DFT results

Within LDA + Landauer transport, Mn_Al substitution at the Σ3 (112)[1-10] STGB in CsCl-type RuAl (GB solute coverage = 2.29 atoms nm⁻²) (remark: the same calculation in r2SCAN missed its lab check on pure metals' clean boundaries; what a magnetic solute adds depends strongly on the functional; the functionals differ on the solute's moment; may not be converged) is found to have a specific resistance added to the clean boundary's of 0.317 fΩ m², a specific resistance of 0.936 fΩ m², a mean electron reflection probability of 56.1 % and a Landauer conductance per area of 0.6000 ×10¹⁵ S/m².
Within r2SCAN + Landauer transport, Ti segregated to the Σ7 (21-30)[0001] symmetric tilt GB in hexagonal close-packed Ru (substitutional (Ru replaced), solute loading 1.64 atoms per nm²) (remark: this method missed its lab check on pure metals' clean boundaries; may not be converged) is found to have a specific resistance added to the clean boundary's of 0.087 fΩ m², a specific resistance of 0.663 fΩ m², a mean electron reflection probability of 49.3 % and a Landauer conductance per area of 0.7440 ×10¹⁵ S/m².
Within r2SCAN + Landauer transport, S at the Σ9 (221)[1-10] symmetric tilt grain boundary in fcc Ir (substituting for Ir, 4.51 solute atoms per nm²) (remark: this method missed its lab check on pure metals' clean boundaries; may not be converged) is found to have a specific resistance added to the clean boundary's of 0.158 fΩ m², a specific resistance of 0.792 fΩ m², a mean electron reflection probability of 60.8 % and a Landauer conductance per area of 0.7667 ×10¹⁵ S/m².
N at the asymmetric 35.4° grain boundary (1 -4 1)/(-11 -4 5) (Σ27) in L12 Al3Sc (lowest arrangement found, 1.88 solute atoms per nm²) was studied in r2SCAN + Landauer transport (remark: this method missed its lab check on pure metals' clean boundaries; the solute changed the boundary's structure; a lower structure may exist), where its specific resistance added to the clean boundary's equals 0.118 fΩ m², its specific resistance equals 1.88 fΩ m², its mean electron reflection probability (incident from the (1 -4 1) grain) equals 52.4 %, its mean electron reflection probability (incident from the (-11 -4 5) grain) equals 51.3 % and its Landauer conductance per area equals 0.2750 ×10¹⁵ S/m².
Within LAK + Landauer transport, H at the Σ3(111)[1-10] symmetric tilt CTB of fcc Cu (interstitial solute, areal density 6.02 nm⁻²) (remark: the same calculation in r2SCAN missed its lab check on pure metals' clean boundaries; the solute hardly binds there; the solute's site lies off the boundary plane; may not be converged) is found to have a specific resistance added to the clean boundary's of 0.0963 fΩ m², a specific resistance of 0.122 fΩ m², a mean electron reflection probability of 12.0 % and a Landauer conductance per area of 0.9817 ×10¹⁵ S/m².
(111)-twinned MnP-type NiSi with Ni replaced by Cl at the twin boundary (GB solute coverage = 0.88 atoms nm⁻²) was studied in LAK + Landauer transport (remark: the same calculation in r2SCAN missed its lab check on pure metals' clean boundaries; may not be converged), where its specific resistance added to the clean boundary's equals 0.040 fΩ m², its specific resistance equals 1.67 fΩ m², its mean electron reflection probability equals 50.3 % and its Landauer conductance per area equals 0.3015 ×10¹⁵ S/m².
Ti solute at the Σ9 (221)[1-10] STGB in fcc Rh (substitutional (Rh replaced), solute loading 2.31 atoms per nm²) was studied in r2SCAN + Landauer transport (remark: this method missed its lab check on pure metals' clean boundaries; may not be converged), where its specific resistance added to the clean boundary's equals 0.118 fΩ m², its specific resistance equals 0.523 fΩ m², its mean electron reflection probability equals 54.1 % and its Landauer conductance per area equals 1.035 ×10¹⁵ S/m².
the Σ5 (310)[001] symmetric tilt GB in CsCl-type NiAl with Cl on Ni sites (GB solute coverage = 1.29 atoms nm⁻²) was studied in LAK + Landauer transport (remark: the same calculation in r2SCAN missed its lab check on pure metals' clean boundaries), where its specific resistance added to the clean boundary's equals 0.234 fΩ m², its specific resistance equals 0.828 fΩ m², its mean electron reflection probability equals 45.2 % and its Landauer conductance per area equals 0.5463 ×10¹⁵ S/m².
Within r2SCAN + Landauer transport, Al substituting for Cu at the (211) twin boundary in θ-CuAl2 (GB solute coverage = 2.71 atoms nm⁻²) (remark: this method missed its lab check on pure metals' clean boundaries; may include another fault beside the boundary; may not be converged) is found to have a specific resistance added to the clean boundary's of 0.053 fΩ m², a specific resistance of 0.967 fΩ m², a mean electron reflection probability of 47.9 % and a Landauer conductance per area of 0.4953 ×10¹⁵ S/m².
W on the Co site at the Σ11 (113)[1-10] symmetric tilt grain boundary of fluorite-structured CoSi2 (GB solute coverage = 2.13 atoms nm⁻²) was studied in PBEsol + Landauer transport (remark: the same calculation in r2SCAN missed its lab check on pure metals' clean boundaries; may not be converged), where its specific resistance added to the clean boundary's equals -0.14 fΩ m², its specific resistance equals 1.74 fΩ m², its mean electron reflection probability equals 58.4 % and its Landauer conductance per area equals 0.3367 ×10¹⁵ S/m².
Within r2SCAN + Landauer transport, the bcc-Mo Σ11[1-10](332) STGB with Mg impurities (substitutional (Mo replaced), solute loading 4.3 atoms per nm²) (remark: this method missed its lab check on pure metals' clean boundaries; the solute changed the boundary's structure; may not be converged) is found to have a specific resistance added to the clean boundary's of -0.020 fΩ m², a specific resistance of 0.895 fΩ m², a mean electron reflection probability of 51.9 % and a Landauer conductance per area of 0.5797 ×10¹⁵ S/m².
Ni at the Σ7 (321) symmetric tilt boundary with a [-111] tilt axis in bcc tungsten (substitutional (W replaced), solute loading 2.66 atoms per nm²) was studied in PBEsol+SOC + Landauer transport (remark: the same calculation in r2SCAN missed its lab check on pure metals' clean boundaries; the solute changed the boundary's structure; may not be converged), where its specific resistance added to the clean boundary's equals 0.27 fΩ m², its specific resistance equals 1.55 fΩ m², its mean electron reflection probability equals 54.7 % and its Landauer conductance per area equals 0.3518 ×10¹⁵ S/m².
Within LAK + Landauer transport, interstitial C at the (131) twin boundary of C54-TiSi2 (1.37 solute atoms per nm², with a the shortest axis and c the longest) (remark: the same calculation in r2SCAN missed its lab check on pure metals' clean boundaries; may not be converged) is found to have a specific resistance added to the clean boundary's of -0.23 fΩ m², a specific resistance of 1.68 fΩ m², a mean electron reflection probability of 51.3 % and a Landauer conductance per area of 0.3057 ×10¹⁵ S/m².